Calculated properties

We ran DD-PBE0 on HSE06 geometries on the B–F complex (B_C–F_i) in 4H-silicon carbide (4H, C(k) site, q = -1, S = 1/2, approx. Cs symmetry) (remark: this charge is never the stable one) and found that its total spin population on the B atoms is 0.40 electrons, its total spin population on the C atoms is 0.23 electrons, its total spin population on the F atoms is 0.10 electrons and its total spin population on the Si atoms is 0.26 electrons. When the Ti–vacancy complex (Ti_Si–Va_N) in beta-silicon nitride (P63/m) (at the N site with 3 Si neighbors (average distance 1.74 Å), spin moment 0 μB in the -1 charge state and 1 μB in the -2 charge state, with the -1 charge state in a metastable structure) is calculated with DD-r²SCAN, the (-/2-) charge transition level above the VBM is 4.24 eV and the (-/2-) charge transition level below the CBM is 2.71 eV. When the reaction I* + H* → HI(g) (recombinative desorption) at two neighbouring top atoms (Ge-I and Sn-H) on otherwise H-passivated Ge(111) surface (slab model with a 1.25 nm² lateral cell) is calculated with rev-vdW-DF2//r²SCAN+rVV10 (remark: r2SCAN+rVV10 missed its lab check on barriers; no saddle was found), the forward reaction barrier, E_a,fwd is 1.84 eV. When the gas-phase protolysis SiCl(CH3)3 + CH3C(O)OH → SiCl(CH3)2(OC(CH3)(O)) + CH4 is calculated with ωB97X-D3(BJ), the Si-O distance (new bond, first product) is 1.69 angstrom, the MBO of the newly formed Si–O bond in product 1 is 1.06, the Hirshfeld charge of Si in the first product is 0.44 e, the new H–C bond length in the second product is 1.10 angstrom and the H-C Mayer BO (bond formed, product 2) is 1.00. When the pre-reactive complex for the protonolysis reaction ScBr3 + CH3CH2OH → Sc(CH3CH2O)Br2 + HBr in the gas phase (spin-zero state) is calculated with PW6B95-D3(BJ)//ωB97X-D3(BJ) (remark: not checked against measurements), the enthalpy relative to the separated reactants at 298 K is -143.5 kJ mol⁻¹. When O_i near the SiO2/Si0.75Ge0.25(001) interface, Si0.75Ge0.25 strained to Si (1.8 Å into the Si0.75Ge0.25 from interface 1, bonded to 2 Si at charge 0, bonded to 2 Si at charge -2, Fermi level at the VBM of Si0.75Ge0.25, against O2 molecules) is calculated with DFT-HSE06 (remark: one site in one model; the defect moves or rebonds away from this site; not checked against measurements), the defect formation energy E_f for q = 0 is -3.79 eV. We ran DFT-r2SCAN on an In atom (with a share of the trapped electrons; neighbours O at 2.19, 2.19, 2.37 and 2.38 Å; nearest metal Ga at 2.64 Å; 4.89 Å from the defect) at an O vacancy holding one H (charge -1; as H on metal; the missing O was bonded to 1 In, 1 Ga and 1 Zn; nearest metals Zn at 1.7 Å, In at 2.0 Å, Ga at 2.6 Å, Ga at 3.4 Å and Ga at 3.6 Å) in amorphous InGaZnO4 (cooled at 3 K/ps) (remark: such values missed their lab check, which had only other elements; a learned potential made the glass; metals trap two of the electrons, and in HSE06 such forms are almost never as stable as charge +1; the sign means little, as η is near 1) and found that its ¹¹⁵In C_Q is -412 MHz and its electric-field-gradient (EFG) asymmetry η is 0.97. When the Ba–H complex (Ba_Hf–H_i) in monoclinic hafnia (P21/c) (charge -3, on the O site with 3 Hf at 2.04 to 2.14 Å, atom: Ba with 7 O at 2.37 to 2.70 Å and 1 H at 2.57 Å, part of the defect) is calculated with r²SCAN ΔSCF (remark: such values missed their lab check, which had only other elements), the Ba 3d core-level binding energy shift relative to substitutional Ba on the Hf site in charge state -2 is -0.01 eV, the initial-state term of ΔE_B(Ba 3d) (reference: Ba on the Hf site, defect charge -2) is 0.05 eV and the core-hole screening contribution to the Ba 3d binding-energy shift with respect to substitutional Ba_Hf with charge -2 is -0.06 eV. When an ordered monolayer of the thiol C11H24OS (R-SH → RS* + ½ H2, R = 11-hydroxyundecyl) on bare RuAl(110) surface (molecular coverage 3.99 nm⁻², 1 per periodic cell) is calculated with rev-vdW-DF2 (remark: this kind of calculation missed its lab check; r2SCAN+rVV10's magnetism here may be an artefact; such changes were mostly too negative), the work function difference (coated minus uncoated) is -1.18 eV. When an O atom (bonded to 3 In and 1 Zn at 1.98 to 2.24 Å) in amorphous indium zinc oxide with an atomic In:Zn ratio of 1:1 (no defects, quench #6) is calculated with DFT-r2SCAN (remark: such values missed their lab check; a learned potential made the glass), the ¹⁷O NMR quadrupolar coupling parameter C_Q is 2.46 MHz and the electric-field-gradient (EFG) asymmetry η is 0.83. When Li and Al co-doped wurtzite ZnO (4.17% and 4.17% of cation sites, respectively) (stress-free, single Zn44Li2Al2O48 special quasirandom structure, collective polarization reversal through the hexagonal-BN-like intermediate) is calculated with HSE06 on r²SCAN+rVV10 geometries, the computed energy gap (at the transition state) is 2.71 eV. When an O atom (neighbours Ga at 1.96 Å (which has 5 O), In at 2.03 Å (4 O), In at 2.16 Å (5 O); 2.79 Å from the defect) at an O vacancy holding one H (charge +1; as H on metal; the missing O was bonded to 1 In and 2 Ga; nearest metals Ga at 1.9 Å, Ga at 1.9 Å, In at 2.4 Å, In at 3.4 Å and Ga at 3.5 Å) in amorphous indium gallium oxide with an atomic In:Ga ratio of 1:1 is calculated with LAK on r²SCAN geometries (remark: such values missed their lab check; a learned potential made the glass), the ¹⁷O NMR quadrupolar coupling parameter C_Q is 5.79 MHz and the electric-field-gradient (EFG) asymmetry η is 0.43. We ran ωB97X-D3(BJ) on the gas-phase protolysis Pt(MeCp)(CH3)3 + PH3 → Pt(CH3)3(PH2) + MeCpH (MeCpH: 1-methylcyclopentadiene) (remark: a species has a lower, rearranged form) and found that its reaction entropy ΔS_r (298 K, 1 bar) is 43.9 J/(mol K) and its ΔZPE_rxn is 1.8 kJ mol⁻¹. We ran HSE06 on r²SCAN geometries on a Zn atom (bonded to 5 O; 3.55 Å from the defect) at interstitial H (charge -1; as a hydroxyl; nearest metals Ga at 2.5 Å, Zn at 2.7 Å, Ga at 2.8 Å, Zn at 2.9 Å and In at 2.9 Å) in amorphous InGaZnO_x (In/Ga/Zn molar ratio 1/3/6) (remark: such values missed their lab check; a learned potential made the glass; metals trap two of the electrons, and in HSE06 such forms are almost never as stable as charge +1; includes a lasting rearrangement of the glass) and found that its QCC C_Q for Zn-67 is -13.7 MHz. We ran ωB97M-V/SMD//B3LYP-D4 on Ge–Ge bond scission by NH2O⁻ in water for the germanium model cluster GeH(GeH3)2–GeH3 (3 extra explicit H2O, [etchant] = 1 M, direct route, no adduct) (remark: this method missed its lab check; no saddle was found, so a constrained structure stands in for it) and found that its electronic energy of the first transition state relative to the separated reactants (Ge-O forms and Ge-Ge breaks) is 30.5 kJ/mol. We ran RPBE//rev-vdW-DF2 on the splitting of surface-bound N2O into surface-bound N2 and one O adatom on Ru(0001) with C6H5C2H5 preadsorbed at an areal density of 1.3 nm⁻² (1.59 nm² cell, PhEt: ethylbenzene) and found that its activation energy from the adsorbed reactant is 0.34 eV, its reverse E_a relative to isolated adsorbed products is 3.21 eV and its E_TS relative to the gas-phase reactant is -0.01 eV.